First-principles data

DFT (r2SCAN) run on Sn2Ge5Se3Te4 in Cm finished: shortest Ge–neighbor distance in the first coordination shell = 2.591 Å, longest Ge bond length in the first coordination shell = 3.559 Å
DFT (r2SCAN) run on PdScLiGe in #215, -0.5% biaxial strain in the (111) plane (remark: doubtful: the cells may differ in a second way, such as a distortion that only some of them made, so their differences needn't come from the stated change) finished: shortest Ge–neighbor distance in the first coordination shell = 2.483 Å, longest Ge bond length in the first coordination shell = 2.934 Å
DFT (PBEsol) run on ordered MnSi0.5Ge0.5 in #4 finished: shortest Ge–neighbor distance in the first coordination shell = 2.330 Å, longest Ge bond length in the first coordination shell = 2.847 Å
hybrid DFT (HSE06) run on triclinic CaGe2O5, at 3 GPa (remark: doubtful: two programs disagree under PBEsol) finished: shortest Ge–neighbor distance in the first coordination shell = 1.738 Å